Simulation summary

CH2 on an a-HfO2 surface with an OH density of 6.7 nm⁻², molecular adsorption, coverage 0.84 nm⁻²; RPBE-D3//r2SCAN+rVV10 (remark: not checked against measurements; one small patch, and a learned potential made the glass; at best metastable, as a reacted form is lower in r2SCAN+rVV10; a bond of the surface opens); adsorption energy, negative when adsorption is favourable -2.37 eV
CHCHCC* → CHCCC* + H* on the Al-terminated Al3Ta(110) surface; harmonic transition-state theory on r2SCAN+rVV10//rev-vdW-DF2 (remark: the same calculation in rev-vdW-DF2 missed its lab check on barriers; the surface itself rearranges); log10 k_fwd (s⁻¹) at 200 °C -8.3; log10 k_fwd (s⁻¹) at 300 °C -4.6; log10 k_fwd (s⁻¹) at 400 °C -2.0; log10 of the backward rate constant in site⁻¹ s⁻¹ at 300 °C and unit coverages 6.2